Relaxed structures from a DFT study of these cases:
- a Si vacancy with added 4 H near the interface of Si3N4 on Si(001)
- a Si vacancy near the interface of Si3N4 on Si(001)

They can include metastable forms and reference structures, such as a clean host or a free molecule. Learned potentials proposed many of the starting structures, and made any amorphous part.

A periodic cell (H22N72Si162, charge +1, net moment 1 μB), relaxed in r2SCAN:
256
Lattice="11.5491 0 0 0 11.5491 0 0.5542 0.4135 28.1478" pbc="T T T"
N 6.86 3.532 0.024
N 11.404 5.033 0.081
Si 6.573 8.954 0.057
N 6.573 10.641 0.13
H 0.112 5.996 0.262
N 4.041 3.94 0.46
N 4.167 0.226 0.575
Si 9.725 0.466 0.789
Si 9.932 4.563 0.984
Si 9.729 8.467 0.975
Si 2.484 3.469 1.142
Si 5.642 3.805 1.211
Si 2.559 11.525 1.242
Si 2.816 7.74 1.31
Si 5.656 11.423 1.416
Si 5.208 7.844 1.542
Si 9.975 2.38 2.208
Si 2.128 5.679 2.323
Si 9.775 6.402 2.369
Si 5.884 5.819 2.495
Si 9.634 10.22 2.468
Si 5.995 1.931 2.572
Si 2.168 9.647 2.568
Si 2.273 1.818 2.699
Si 5.717 9.688 2.926
Si 8.04 2.189 3.707
Si 0.194 6.079 3.679
Si 0.103 9.911 3.746
Si 0.208 2.175 3.772
Si 7.871 6.073 3.751
Si 3.964 5.793 3.87
Si 7.827 9.873 3.935
Si 4.149 1.954 4.047
Si 3.839 9.756 4.212
Si 0.187 4.14 5.087
Si 7.929 4.109 5.095
Si 0.175 7.952 5.108
Si 0.169 0.254 5.166
Si 7.891 0.301 5.198
Si 7.85 7.91 5.213
Si 4.045 3.955 5.285
Si 3.947 7.72 5.3
Si 4.003 0.147 5.479
Si 2.06 4.067 6.543
Si 6.02 4.068 6.537
Si 9.83 4.103 6.485
Si 9.815 7.889 6.501
Si 9.81 0.223 6.557
Si 2.017 7.879 6.588
Si 5.929 7.87 6.572
Si 2.007 0.236 6.664
Si 6.014 0.22 6.658
Si 5.977 2.183 7.949
Si 9.812 2.195 7.872
Si 2.047 5.97 7.936
Si 5.966 5.97 7.933
Si 9.815 5.999 7.898
Si 2.058 9.802 7.943
Si 5.971 9.79 7.939
Si 9.809 9.805 7.873
Si 2.032 2.189 7.958
Si 4.004 2.196 9.257
Si 7.916 2.197 9.271
Si 11.675 2.199 9.312
Si 4.003 6.005 9.256
Si 7.894 6.007 9.27
Si 11.702 5.986 9.309
Si 4.013 9.822 9.263
Si 7.91 9.777 9.264
Si 11.688 9.791 9.292
Si 7.921 0.21 10.519
Si 4.011 0.23 10.554
Si 11.686 0.213 10.565
Si 3.992 4.112 10.638
Si 7.896 4.124 10.656
Si 11.698 4.112 10.703
Si 4.009 7.904 10.659
Si 7.89 7.889 10.686
Si 11.701 7.888 10.701
Si 5.989 0.248 11.816
Si 2.067 0.249 11.881
Si 9.788 11.706 11.935
Si 2.096 4.154 12.042
Si 5.93 4.163 11.962
Si 5.937 7.94 12.027
Si 9.786 4.098 12.067
Si 9.788 7.811 12.09
Si 2.093 7.944 12.058
Si 6.006 2.163 13.143
Si 1.985 2.151 13.237
Si 9.764 2.087 13.252
Si 9.786 9.791 13.322
Si 2.069 9.954 13.316
Si 5.974 9.965 13.257
Si 5.933 6.025 13.435
Si 2.076 6.046 13.492
Si 9.791 5.927 13.584
H 4.839 2.136 14.043
H 3.074 2.133 14.235
Si 7.84 2.023 14.528
Si 11.658 2.037 14.577
Si 4.044 10.312 14.553
Si 7.86 9.769 14.654
Si 11.693 9.807 14.686
Si 4.025 6.338 14.801
Si 7.783 5.859 14.902
Si 11.764 5.94 14.975
H 4.193 1.805 15.849
Si 4.111 8.47 15.911
Si 7.843 11.723 15.934
H 4.031 5.305 15.971
Si 11.619 11.735 16.006
Si 7.801 3.739 16.083
Si 11.729 3.788 16.101
Si 7.768 7.881 16.11
Si 11.814 7.996 16.214
Si 4.032 0.396 16.315
H 9.591 9.797 17.154
Si 9.678 0.68 17.308
Si 9.772 3.159 17.293
Si 9.723 8.306 17.303
Si 5.91 8.522 17.427
Si 2.323 8.674 17.365
Si 1.933 11.769 17.436
Si 6.077 11.644 17.474
Si 3.962 3.967 17.701
Si 6.215 3.118 17.772
Si 1.707 3.209 17.846
N 6.13 10.069 18.236
N 2.068 10.217 18.262
N 6.412 1.468 18.547
N 1.481 1.562 18.548
N 2.742 7.375 18.486
N 5.607 7.281 18.621
H 6.36 6.608 18.735
N 9.787 3.976 18.904
H 11.564 7.148 18.876
H 6.895 10.009 18.923
N 6.697 4.301 19.01
N 1.26 4.496 18.981
N 3.999 4.968 19.322
Si 4.149 6.801 19.339
Si 9.891 11.138 19.442
Si 1.336 7.297 19.508
N 11.101 9.875 19.468
Si 9.796 8.69 19.621
Si 8.251 4.041 19.746
Si 11.28 4.214 19.81
Si 1.218 10.121 19.8
Si 0.703 1.309 20.133
N 8.708 10.041 20.128
Si 5.419 4.221 20.23
Si 6.476 1.623 20.294
Si 2.386 4.838 20.3
N 10.599 0.814 20.353
N 1.637 8.691 20.511
H 9.98 1.584 20.587
N 5.131 2.64 20.724
N 7.845 2.601 20.697
N 0.474 2.89 20.7
N 1.729 6.307 20.8
N 1.563 11.487 20.845
H 4.036 10.27 20.861
N 9.292 7.735 20.998
H 6.136 8.642 21.044
N 8.398 5.033 21.149
N 4.132 7.085 21.107
N 10.951 5.049 21.31
Si 2.571 7.7 21.507
N 6.015 0.509 21.552
H 6.519 5.766 21.583
Si 8.349 9.185 21.624
N 5.766 5.09 21.65
Si 9.604 6.143 21.724
N 3.101 4.338 21.792
N 6.621 9.163 21.772
N 3.996 10.363 21.879
Si 11.252 3.476 22.097
Si 8.312 3.578 22.066
Si 4.896 1.739 22.188
Si 4.276 5.676 22.212
Si 2.656 11.432 22.242
Si 5.706 10.521 22.329
N 3.178 1.537 22.367
N 9.795 2.773 22.444
H 11.598 8.774 22.517
Si 2.518 3.066 22.848
H 11.034 11.559 22.808
N 11.317 7.954 23.043
N 2.433 8.055 23.096
N 0.84 3.018 23.241
N 8.979 9.521 23.242
N 9.311 6.404 23.451
N 5.455 2.006 23.828
N 7.991 3.792 23.765
N 2.115 10.808 23.815
N 10.91 11.509 23.82
N 8.233 0.924 23.87
N 4.232 5.933 23.904
Si 1.119 7.407 23.922
Si 9.836 8.071 23.852
Si 9.109 2.393 23.96
N 6.064 10.791 24.024
N 1.376 5.762 24.064
Si 9.247 11.065 24.191
H 4.456 7.896 24.254
Si 2.685 9.217 24.321
N 3.115 3.516 24.363
Si 6.601 0.852 24.458
H 0.617 5.251 24.511
Si 8.407 5.318 24.516
Si 2.838 5.185 24.744
N 4.318 8.802 24.692
Si 0.821 11.521 24.781
Si 11.99 2.721 24.864
N 7.056 6.296 24.895
Si 5.51 5.635 25.021
N 10.288 2.486 25.119
Si 4.488 2.783 25.079
N 1.419 8.404 25.317
Si 5.569 9.744 25.314
N 1.318 1.468 25.535
N 10.116 8.388 25.567
N 5.25 4.136 25.79
N 11.961 4.08 25.897
N 8.829 10.826 25.865
N 9.137 4.882 26.037
N 6.587 0.993 26.194
N 11.921 10.692 26.15
N 3.94 1.723 26.318
Si 10.327 3.719 26.279
N 6.992 8.833 26.289
Si 11.686 9.017 26.271
Si 8.834 9.216 26.366
N 2.821 5.333 26.476
Si 6.775 7.072 26.455
N 4.75 10.565 26.533
N 5.195 6.519 26.562
Si 2.322 1.71 26.948
Si 5.047 0.621 27.008
H 4.042 10.029 27.017
Si 8.018 11.935 27.038
Si 4.448 5.062 27.069
Si 1.425 4.574 27.158
H 10.313 3.268 27.667
Si 8.591 5.084 27.701
N 7.795 6.581 27.699
Si 12.015 11.069 27.828
N 9.049 1.342 27.888
N 2.067 3.181 27.933
H 2.995 8.346 28.027
N 11.62 9.237 28.034
N 2.052 11.88 27.998
H 7.753 2.977 28.118
H 8.382 7.313 28.09
N 8.852 8.995 28.072

A periodic cell (H22N72Si162), relaxed in r2SCAN:
256
Lattice="11.5491 0 0 0 11.5491 0 0.5542 0.4135 28.1478" pbc="T T T"
N 6.862 3.532 0.025
Si 6.565 8.952 0.04
N 11.405 5.028 0.09
N 6.559 10.64 0.119
H 0.116 5.989 0.28
N 4.039 3.932 0.469
N 4.158 0.22 0.574
Si 9.715 0.46 0.794
Si 9.923 4.557 0.972
Si 9.717 8.47 0.97
Si 2.48 3.459 1.149
Si 5.644 3.798 1.213
Si 2.55 11.518 1.241
Si 2.81 7.726 1.328
Si 5.649 11.414 1.411
Si 5.208 7.834 1.539
Si 9.965 2.369 2.214
Si 2.122 5.665 2.348
Si 9.764 6.388 2.365
Si 5.883 5.808 2.501
Si 9.626 10.21 2.477
Si 5.993 1.916 2.576
Si 2.159 9.635 2.582
Si 2.264 1.804 2.709
Si 5.717 9.676 2.925
Si 8.035 2.16 3.723
Si 0.169 6.053 3.698
Si 0.192 2.145 3.788
Si 7.871 6.045 3.761
Si 0.085 9.882 3.767
Si 3.968 5.772 3.885
Si 7.824 9.849 3.948
Si 4.146 1.928 4.055
Si 3.844 9.731 4.22
Si 0.166 4.107 5.109
Si 7.923 4.078 5.111
Si 0.135 7.922 5.139
Si 0.149 0.221 5.195
Si 7.888 0.269 5.224
Si 7.851 7.881 5.224
Si 4.044 3.927 5.299
Si 3.955 7.697 5.319
Si 4.003 0.119 5.493
Si 2.052 4.03 6.549
Si 9.811 4.059 6.522
Si 9.793 0.178 6.61
Si 6.018 4.029 6.558
Si 2.002 7.843 6.576
Si 5.95 7.834 6.594
Si 9.777 7.851 6.571
Si 2.003 0.198 6.677
Si 6.011 0.183 6.685
Si 9.789 2.153 7.926
Si 2.033 5.942 7.926
Si 2.048 9.749 7.94
Si 5.969 2.146 7.979
Si 2.023 2.152 7.968
Si 5.984 5.929 7.957
Si 9.779 5.936 7.961
Si 5.989 9.749 7.969
Si 9.772 9.768 7.965
Si 3.998 5.992 9.222
Si 4.011 9.734 9.242
Si 7.887 2.15 9.339
Si 3.99 2.156 9.274
Si 11.674 2.152 9.337
Si 11.704 5.936 9.321
Si 11.703 9.723 9.323
Si 7.864 5.908 9.379
Si 7.867 9.763 9.396
Si 3.99 11.679 10.502
Si 3.966 4.126 10.598
Si 11.68 11.702 10.575
Si 7.853 0.228 10.682
Si 11.698 4.071 10.722
Si 4.012 7.843 10.681
Si 11.724 7.812 10.74
Si 7.829 4.008 10.811
Si 7.862 7.814 10.765
Si 5.84 0.232 11.931
Si 2.083 11.72 11.854
Si 2.114 4.1 12.041
Si 9.823 11.69 11.99
Si 9.822 4.042 12.12
Si 5.779 4.053 12.079
Si 2.123 7.826 12.111
Si 5.9 7.819 12.111
Si 9.803 7.779 12.113
Si 2.52 2.077 13.15
Si 5.008 2.095 13.178
Si 10.187 2.051 13.304
H 7.356 2.157 13.307
Si 2.076 9.865 13.298
Si 5.955 9.873 13.278
Si 9.813 9.759 13.355
Si 2.161 5.929 13.602
Si 5.846 5.902 13.586
Si 9.823 5.909 13.596
Si 8.217 2.02 14.515
Si 0.601 2.013 14.592
H 5.527 2.098 14.563
Si 4.03 10.049 14.572
Si 7.864 9.735 14.658
Si 11.733 9.778 14.709
Si 7.816 5.84 14.898
Si 11.79 5.919 14.988
Si 4.017 6 15.177
H 3.934 1.463 15.492
H 3.856 3.209 15.458
Si 7.876 11.73 15.875
Si 7.899 3.739 16.045
Si 4.115 8.275 15.997
Si 11.725 11.731 16.011
Si 11.805 3.774 16.085
Si 7.775 7.86 16.13
Si 11.859 7.977 16.247
Si 4.006 11.749 16.23
Si 3.984 3.972 16.735
H 9.627 9.783 17.118
Si 9.725 0.679 17.24
Si 9.84 3.153 17.249
Si 9.749 8.294 17.293
Si 2.357 8.683 17.434
Si 6.072 11.712 17.383
Si 5.932 8.545 17.465
Si 2.006 11.762 17.464
Si 6.194 3.226 17.629
Si 1.836 3.328 17.779
N 6.168 10.144 18.165
N 2.116 10.228 18.323
N 6.313 1.56 18.446
N 1.645 1.641 18.513
N 2.771 7.435 18.58
N 5.662 7.398 18.746
H 6.399 6.702 18.832
N 9.842 3.992 18.851
N 6.684 4.341 18.929
H 11.589 7.17 18.93
H 6.925 10.102 18.86
N 1.354 4.537 18.976
N 4.044 5.112 19.445
Si 4.193 6.849 19.424
N 11.133 9.883 19.447
Si 9.937 11.152 19.38
Si 1.357 7.326 19.576
Si 9.823 8.709 19.603
Si 8.26 4.064 19.654
Si 11.349 4.247 19.769
Si 1.236 10.138 19.835
Si 0.786 1.363 20.067
N 8.747 10.077 20.1
N 10.669 0.868 20.212
Si 6.439 1.689 20.209
Si 5.406 4.311 20.181
Si 2.496 4.9 20.284
H 10.048 1.65 20.388
N 7.851 2.619 20.601
N 1.62 8.722 20.594
N 5.132 2.714 20.691
N 0.511 2.92 20.668
N 1.579 11.53 20.842
N 1.766 6.329 20.851
H 4.01 10.262 20.872
N 9.307 7.764 20.981
H 6.149 8.689 21.012
N 8.418 5.046 21.069
N 4.176 7.178 21.199
N 10.967 5.068 21.275
N 6.007 0.566 21.497
H 6.544 5.807 21.605
Si 2.597 7.724 21.555
Si 8.362 9.223 21.591
N 5.811 5.11 21.662
Si 9.61 6.153 21.679
N 6.637 9.224 21.73
N 3.122 4.369 21.821
N 4.001 10.398 21.884
Si 8.318 3.59 21.983
Si 4.902 1.802 22.148
Si 11.261 3.487 22.052
Si 4.313 5.703 22.219
Si 2.667 11.473 22.243
Si 5.715 10.576 22.287
N 3.188 1.577 22.358
N 9.797 2.773 22.379
H 11.613 8.751 22.48
Si 2.521 3.105 22.84
H 11.043 11.561 22.801
N 11.323 7.969 23.056
N 2.43 8.075 23.139
N 0.836 3.042 23.221
N 8.98 9.543 23.222
N 9.294 6.42 23.412
N 8.003 3.811 23.696
N 5.453 2.035 23.811
Si 9.829 8.086 23.827
N 2.116 10.838 23.821
N 10.906 11.522 23.81
N 8.232 0.944 23.853
Si 9.114 2.415 23.899
N 4.236 5.941 23.921
Si 1.117 7.428 23.946
N 6.064 10.822 23.998
N 1.37 5.785 24.095
H 4.452 7.922 24.244
Si 9.24 11.082 24.174
Si 2.683 9.246 24.337
Si 6.598 0.882 24.44
N 3.093 3.525 24.38
H 0.609 5.269 24.527
Si 8.399 5.327 24.473
Si 2.838 5.199 24.748
N 4.318 8.818 24.702
Si 11.994 2.742 24.842
Si 0.81 11.538 24.779
N 7.052 6.3 24.887
Si 5.508 5.634 25.026
N 10.286 2.51 25.069
Si 4.478 2.792 25.07
N 1.415 8.431 25.342
Si 5.573 9.77 25.286
N 1.302 1.484 25.536
N 10.104 8.396 25.553
N 5.25 4.133 25.797
N 11.953 4.083 25.903
N 8.817 10.836 25.851
N 9.119 4.882 26.006
N 11.893 10.714 26.15
N 6.583 1.008 26.184
Si 10.312 3.721 26.248
N 3.933 1.728 26.314
N 6.991 8.84 26.279
Si 11.669 9.036 26.268
Si 6.778 7.075 26.445
Si 8.826 9.225 26.352
N 2.823 5.335 26.489
N 4.759 10.578 26.52
N 5.204 6.513 26.575
Si 2.314 1.715 26.942
Si 5.044 0.631 27.001
H 4.052 10.032 26.995
Si 8.008 11.938 27.027
Si 4.449 5.058 27.075
Si 1.423 4.574 27.16
H 10.266 3.253 27.63
Si 8.588 5.082 27.676
N 7.802 6.584 27.689
Si 12.002 11.077 27.828
N 9.04 1.331 27.893
N 2.062 3.179 27.939
H 2.98 8.324 28.046
N 11.607 9.248 28.033
N 2.043 11.881 27.996
H 7.755 2.977 28.115
H 8.396 7.312 28.074
N 8.847 9.004 28.062

A periodic cell (H22N72Si162), relaxed in r2SCAN:
256
Lattice="11.5491 0 0 0 11.5491 0 0.5542 0.4135 28.1478" pbc="T T T"
N 6.864 3.528 0.029
Si 6.567 8.948 0.048
N 11.407 5.027 0.085
N 6.568 10.636 0.131
H 0.112 5.992 0.259
N 4.039 3.932 0.46
N 4.164 0.223 0.579
Si 9.721 0.459 0.791
Si 9.931 4.562 0.979
Si 9.722 8.464 0.974
Si 2.483 3.461 1.14
Si 5.641 3.8 1.209
Si 2.556 11.521 1.242
Si 2.816 7.735 1.317
Si 5.654 11.418 1.415
Si 5.209 7.841 1.544
Si 9.973 2.377 2.209
Si 2.128 5.672 2.327
Si 9.774 6.397 2.37
Si 5.883 5.814 2.495
Si 9.632 10.213 2.474
Si 5.995 1.926 2.573
Si 2.168 9.643 2.574
Si 2.271 1.814 2.702
Si 5.718 9.684 2.929
Si 8.039 2.185 3.712
Si 0.193 6.074 3.683
Si 0.206 2.172 3.777
Si 7.87 6.066 3.753
Si 0.102 9.904 3.754
Si 3.966 5.787 3.873
Si 7.827 9.868 3.944
Si 4.149 1.95 4.05
Si 3.841 9.751 4.217
Si 0.187 4.137 5.095
Si 7.93 4.105 5.102
Si 0.175 7.944 5.117
Si 0.169 0.251 5.174
Si 7.893 0.297 5.206
Si 7.851 7.901 5.219
Si 4.047 3.95 5.291
Si 3.951 7.714 5.306
Si 4.005 0.143 5.484
Si 6.022 4.063 6.546
Si 9.831 4.102 6.497
Si 9.813 7.878 6.512
Si 9.812 0.222 6.57
Si 2.063 4.063 6.551
Si 2.022 7.871 6.595
Si 5.933 7.861 6.581
Si 2.01 0.232 6.671
Si 6.016 0.216 6.667
Si 9.814 2.197 7.886
Si 2.053 5.964 7.949
Si 5.97 5.963 7.947
Si 9.817 5.992 7.921
Si 2.066 9.796 7.948
Si 5.976 9.783 7.947
Si 9.81 9.796 7.879
Si 2.036 2.185 7.967
Si 5.98 2.179 7.96
Si 4.008 2.193 9.269
Si 7.918 2.198 9.288
Si 11.68 2.2 9.323
Si 4.009 5.999 9.273
Si 7.891 5.998 9.297
Si 11.712 5.981 9.329
Si 4.02 9.815 9.271
Si 7.913 9.771 9.275
Si 11.693 9.777 9.291
Si 7.926 0.207 10.528
Si 4.016 0.224 10.561
Si 11.682 0.2 10.554
Si 3.999 4.106 10.658
Si 7.889 4.115 10.693
Si 11.713 4.107 10.729
Si 4.016 7.902 10.675
Si 7.891 7.889 10.706
Si 11.716 7.887 10.72
Si 5.996 0.251 11.825
Si 2.057 0.237 11.866
Si 9.798 11.691 11.938
Si 5.918 4.159 12.01
Si 9.797 4.086 12.086
Si 2.116 4.153 12.076
Si 9.797 7.801 12.1
Si 2.109 7.948 12.084
Si 5.937 7.947 12.053
Si 2.002 2.124 13.233
Si 6.022 2.147 13.18
Si 9.8 2.065 13.261
Si 9.794 9.779 13.33
Si 2.087 9.973 13.337
Si 5.965 9.983 13.282
Si 5.932 6.039 13.473
Si 2.104 6.056 13.531
Si 9.807 5.919 13.597
H 4.893 2.05 14.129
H 3.129 2.017 14.184
Si 7.878 2.004 14.533
Si 11.69 2.017 14.595
Si 4.046 10.439 14.589
Si 7.864 9.758 14.661
Si 11.702 9.791 14.693
Si 4.041 6.455 14.849
Si 7.802 5.845 14.914
Si 11.777 5.922 14.993
H 3.975 3.606 15.563
Si 4.126 8.589 15.932
Si 7.837 11.705 15.946
Si 11.634 11.708 16.021
Si 7.848 3.72 16.084
Si 11.762 3.767 16.118
H 4.069 5.586 16.055
Si 7.774 7.87 16.117
Si 11.836 7.982 16.226
Si 4.016 0.503 16.403
Si 4.001 2.848 16.834
H 9.609 9.781 17.155
Si 9.684 0.664 17.308
Si 9.803 3.148 17.286
Si 9.736 8.289 17.303
Si 2.342 8.665 17.4
Si 5.924 8.512 17.458
Si 6.074 11.61 17.508
Si 1.936 11.709 17.481
Si 6.242 3.032 17.722
Si 1.776 3.121 17.821
N 6.159 10.044 18.271
N 2.044 10.176 18.313
N 2.762 7.384 18.511
N 6.472 1.416 18.565
N 1.464 1.505 18.57
H 6.303 6.505 18.598
N 5.63 7.269 18.634
N 9.806 3.959 18.893
H 11.59 7.115 18.879
N 6.67 4.244 18.957
N 1.35 4.41 18.968
H 6.919 9.99 18.964
N 4.029 5.032 19.423
Si 4.172 6.766 19.365
Si 9.876 11.123 19.45
Si 1.358 7.274 19.525
N 11.083 9.859 19.492
Si 9.783 8.677 19.62
Si 8.24 4.021 19.712
Si 11.331 4.187 19.785
Si 1.196 10.087 19.843
Si 0.681 1.278 20.146
N 8.685 10.024 20.12
Si 5.375 4.228 20.181
Si 6.48 1.618 20.296
Si 2.492 4.826 20.256
N 10.573 0.788 20.379
H 9.961 1.568 20.593
N 1.61 8.659 20.557
N 5.123 2.627 20.697
N 7.846 2.596 20.693
N 0.454 2.858 20.7
N 1.767 6.269 20.794
H 4.01 10.216 20.889
N 1.537 11.462 20.879
N 9.287 7.728 20.999
N 8.399 5.029 21.11
H 6.093 8.577 21.125
N 4.168 7.129 21.153
N 10.963 5.042 21.281
Si 2.585 7.667 21.523
N 6.015 0.508 21.561
H 6.53 5.731 21.575
Si 8.331 9.172 21.618
N 5.79 5.043 21.653
Si 9.608 6.126 21.697
N 3.106 4.321 21.811
N 6.608 9.157 21.786
N 3.989 10.361 21.9
Si 8.296 3.59 22.047
Si 11.248 3.475 22.082
Si 4.884 1.746 22.17
Si 4.302 5.66 22.198
Si 5.699 10.522 22.329
Si 2.648 11.428 22.255
N 3.168 1.531 22.374
N 9.783 2.792 22.442
H 11.601 8.738 22.482
Si 2.51 3.067 22.847
H 11.031 11.547 22.809
N 11.314 7.948 23.05
N 2.425 8.042 23.111
N 0.828 3.014 23.239
N 8.971 9.518 23.237
N 9.304 6.393 23.433
N 5.443 2.006 23.823
N 7.976 3.795 23.756
Si 9.828 8.065 23.838
N 2.11 10.802 23.832
N 10.902 11.503 23.82
N 8.226 0.925 23.87
Si 9.097 2.401 23.948
N 4.236 5.918 23.902
Si 1.111 7.399 23.929
N 6.055 10.791 24.03
N 1.367 5.756 24.076
Si 9.238 11.063 24.184
H 4.452 7.894 24.255
Si 2.677 9.207 24.324
N 3.094 3.503 24.378
Si 6.59 0.855 24.451
H 0.61 5.24 24.516
Si 8.401 5.316 24.502
Si 2.838 5.178 24.735
N 4.309 8.793 24.707
Si 0.81 11.514 24.784
Si 11.981 2.716 24.858
N 7.053 6.294 24.897
Si 5.507 5.624 25.016
N 10.275 2.483 25.113
Si 4.478 2.777 25.074
N 1.409 8.396 25.329
Si 5.559 9.743 25.313
N 1.301 1.462 25.542
N 10.105 8.379 25.562
N 5.248 4.125 25.793
N 11.951 4.069 25.904
N 8.82 10.822 25.863
N 9.13 4.882 26.031
N 6.582 0.992 26.194
N 11.904 10.687 26.155
N 3.933 1.716 26.32
Si 10.315 3.713 26.272
N 6.987 8.828 26.295
Si 11.675 9.01 26.27
Si 8.828 9.211 26.361
N 2.819 5.326 26.476
Si 6.77 7.065 26.454
N 4.751 10.559 26.543
N 5.194 6.508 26.566
Si 2.314 1.705 26.944
Si 5.043 0.619 27.007
H 4.032 10.027 27.016
Si 8.011 11.93 27.033
Si 4.445 5.053 27.065
Si 1.423 4.568 27.154
H 10.285 3.265 27.662
Si 8.59 5.082 27.694
N 7.79 6.577 27.702
Si 12.008 11.061 27.829
N 9.043 1.33 27.894
N 2.062 3.175 27.936
H 2.992 8.341 28.035
N 11.614 9.229 28.038
N 2.046 11.874 28.001
H 7.755 2.973 28.12
H 8.381 7.309 28.086
N 8.848 8.992 28.07
